{"compound": "Cr3Co", "space_group": "Pm-3n", "system": "neutral Co-on-Cr antisite, 32-atom cell", "method": "DFT-r2SCAN", "remark": "doubtful", "density of states within about 0.4 eV of the Fermi energy [states/eV per atom]": 0.959, "electron spin polarization in an energy window around E_F [%]": 2.95, "total spin magnetic moment of the cell [Bohr magnetons]": 21.55, "maximum atom-resolved spin moment [Bohr magnetons]": 1.659}
{"compound": "L12 Ni3Fe", "space_group": "Pm-3m", "method": "r2SCAN+rVV10", "density of states within about 0.4 eV of the Fermi energy [states/eV per atom]": 0.601, "electron spin polarization in an energy window around E_F [%]": -56.72, "maximum atom-resolved spin moment [Bohr magnetons]": 3.197, "expt.": "ordered moment 2.97 μB (Cu3Au type (L1_2), for Fe, 298 K, neutron diffraction and magnetization)"}
{"compound": "hexagonal Sr5Ir3O12", "space_group": "P-62m", "system": "iridium-site platinum (Pt_Ir), site fraction 1/6", "method": "DFT (LDA)", "density of states within about 0.4 eV of the Fermi energy [states/eV per atom]": 0.512}
{"compound": "rhombohedral Ti3GaO6", "space_group": "R3", "method": "rVV10", "density of states within about 0.4 eV of the Fermi energy [states/eV per atom]": 0.545, "electron spin polarization in an energy window around E_F [%]": 32.98, "maximum atom-resolved spin moment [Bohr magnetons]": 0.953}